DFT results

Na4FeO3 (Cc, monoclinic), +1% uniaxial strain along [001] by PBEsol → electron band mass 0.45 m₀
Mg2SnSiN4 (C2, monoclinic), at 8 GPa by PBE → electron band mass 0.27 m₀
ordered AlP0.5Sb0.5 (R3m, rhombohedral), at 4 GPa by PBE+D3(BJ) → electron band mass 0.33 m₀
alpha-trisilicon tetranitride (P31c, trigonal), -1% biaxial strain in the (0001) plane by GFN1-xTB (tight binding) → electron band mass 0.90 m₀ [measured: Si3N4 (amorphous): electron mass 0.5 m_e (film, approximate value)]
HfZrGe2O8 (C2/m, monoclinic), +0.5% uniaxial strain along [010] by r²SCAN → electron band mass 0.36 m₀
LaB2O4Cl (P-1), at 12 GPa by PBEsol → electron band mass 1.67 m₀
MoSSe (P-6m2, hexagonal), +1.2% biaxial strain in the (0001) plane by PBE+D3(BJ) → electron band mass 0.61 m₀
CdHg5Te6 (P1, triclinic) by r²SCAN → electron band mass 0.34 m₀
MgSnSiO5 (Amm2, orthorhombic), +2.4% uniaxial strain along [001] by r²SCAN → electron band mass 0.37 m₀
In2GeSiO7 (Cm, monoclinic) by PBEsol → electron band mass 0.29 m₀
ordered Mg0.375Zn0.625O (P3m1, trigonal), +2% biaxial strain in the (11-20) plane by PBE+D3(BJ) → electron band mass 0.26 m₀
Sn2GeSiO8 (Pm, monoclinic), +0.75% biaxial strain in the (001) plane by PBEsol → electron band mass 0.23 m₀
ordered Ge0.5Si0.5O2 (P-3m1, trigonal) by PBEsol+U → electron band mass 0.51 m₀
BaPbAsBr (Pmm2, orthorhombic) by PBE (remark: doubtful: the gap is so narrow that the bands may be inverted) → electron band mass 0.68 m₀
diniobium pentoxide (Nb2O5) (Cmmm, orthorhombic), +1% uniaxial strain along [001] by PBEsol (remark: doubtful) → electron band mass 0.38 m₀ [measured: Nb2O5 (α): electron mass 4 m_e (oxygen-deficient, n-type, Seebeck effect)]
ordered Hf0.25Zr0.75O2 (I-42m, tetragonal), +1.5% biaxial strain in the (110) plane, other dimensions held by r²SCAN → electron band mass 0.87 m₀
BaCaTi2O6 (P4mm, tetragonal), +2% uniaxial strain along [110] by PBE (remark: doubtful) → electron band mass 0.68 m₀
GaAl4As5 (Cm), -3% uniaxial strain along [001], other dimensions held by mBJ (remark: doubtful) → electron band mass 0.36 m₀
ordered Ga0.25Al0.75As (Cm, monoclinic), +1.5% shear strain between [001] and [010] by PBE → electron band mass 0.13 m₀
indium trifluoride (InF3) (Pm-3m, cubic), -3% biaxial strain in the (110) plane, other dimensions held by PBE → electron band mass 0.42 m₀
Rb2LiBiCl6 (P4/mmm, tetragonal), on the lattice of Cs2LiBiCl6 by PBEsol+D3(BJ) → electron band mass 0.21 m₀
Cd2MnSeTe2 (Imm2, orthorhombic), -3% biaxial strain in the (001) plane by LDA (remark: doubtful: the gap is so narrow that the bands may be inverted) → electron band mass 0.03 m₀
Cu2GaAlO4 (P-3m1, trigonal) by PBEsol+D3 → electron band mass 0.51 m₀
Ga6AlP2As5 (R3m, rhombohedral), -2% uniaxial strain along [0001] by LDA → electron band mass 0.07 m₀